{"formula": "Ag3 Nb1 Se1 Te3", "sg": "Ima2", "xc": "MACE-MPA-0 (machine-learned potential)", "energy relative to the R3m order [meV/atom]": 2.655}
{"formula": "Ra1 S1 Sr1 Te1", "sg": "Cm", "xc": "r2SCAN+SOC", "remark": "doubtful: it includes the strain energy of another functional's geometry", "energy relative to the R3m order [meV/atom]": 19.35}
{"formula": "Bi3 In1 Se6", "sg": "R-3m", "case": "R-3m ordering, 17% unlike pairs", "xc": "optPBE-vdW", "remark": "doubtful: it includes the strain energy of another functional's geometry", "energy relative to the R3m order [meV/atom]": 0.087}
{"formula": "Bi3InS6", "sg": "R-3m", "case": "R-3m order with 0% unlike pairs", "xc": "r2SCAN+D3(BJ)", "energy relative to the R3m order [meV/atom]": 6.453}